DFT results

compound, case, method, remark, result
interstitial V in amorphous SiO₂, EF = (E_VBM + E_CBM)/2, r²SCAN+rVV10 on r²SCAN geometries, not checked against measurements; a learned potential made the glass, q of the most stable charge state 1 e
the reaction CH2CHCH2* + O* → CH2CHCH* + OH* on Ir(111), -, RPBE//rev-vdW-DF2, "a lower path, on which other bonds change too, may exist", reaction barrier referenced to the separately adsorbed reactants 1.42 eV
wurtzite GaN with Lu on 16.7% of the cation sites, "(0001) film at 0% biaxial strain, one quasi-random Ga40Lu8N48 cell, uniform polarization reversal through the layered hexagonal structure", r2SCAN, the same calculation in r2SCAN+rVV10 missed its lab check; real films switch at far lower fields, intrinsic Ec from the steepest slope of the path (forward) 36.6 MV/cm; backward intrinsic coercive field (maximum-slope estimate from the switching path) 36.8 MV/cm
an isolated pair of neutral Cd and Os atoms, "lowest electronic state found, head-on collision, by centre-of-mass energy", scalar-relativistic r²SCAN, "not checked against measurements; lacks spin-orbit coupling, which matters here", turning-point distance for a collision energy of 1 eV 2.146 Å; turning-point distance for a collision energy of 3 eV 2.008 Å; turning-point distance for a collision energy of 10 eV 1.775 Å; turning-point distance for a collision energy of 30 eV 1.520 Å; turning-point distance for a collision energy of 100 eV 1.230 Å
"Mo(110)-(2×1)-O (θ = 1/2, 3-fold hollow sites)", "surface Mo atom (bonded to O and 10 Mo, and to C of the adsorbate; 1.0 Å below the adsorbate-free surface's top heavy atom) beside intact adsorbed MgCp2, coverage 0.89 × 10¹⁴ cm⁻²", r²SCAN+rVV10, "partly dissociated, with a bond stretched by over 18%", bonded Mo–O distance 2.15 Å; minimum Mo–Mo bond length 2.56 Å; maximum bond distance r_max(Mo–Mo) 3.28 Å; distance from surface Mo to the bonded C atom of the adsorbate 2.40 Å
the reaction cyclo[CCHCHCHCH]* → CHCHCHCCH* on Si-terminated NiSi2(111), -, harmonic transition-state theory on rev-vdW-DF2, this method missed its lab check on barriers, "base-10 logarithm of the forward reaction rate constant in s⁻¹ at 200 °C -7.0; base-10 logarithm of the forward reaction rate constant in s⁻¹ at 300 °C -3.4; base-10 logarithm of the forward reaction rate constant in s⁻¹ at 400 °C -0.9; log10(k_−1/s⁻¹), reverse step, T = 300 °C 2.8"
surface reaction RuCl(CO)₂_ads → Ru(CO)₂_ads + Cl_ads on single-crystal Ru(0001), -, harmonic transition-state theory on rev-vdW-DF2, this method missed its lab check on barriers, base-10 logarithm of the forward reaction rate constant in s⁻¹ at 200 °C 11.8; base-10 logarithm of the forward reaction rate constant in s⁻¹ at 300 °C 11.9; base-10 logarithm of the forward reaction rate constant in s⁻¹ at 400 °C 12.0; base-10 logarithm of the per-site reverse rate constant in s⁻¹ at 300 °C and unit coverages 8.3
the gas-phase dissociative electron attachment e⁻ + ScCl2I → ScCl2 + I⁻, -, CCSD(T)//ωB97X-D3(BJ), not checked against measurements, thermodynamic energy threshold E_thr at 0 K 0.99 eV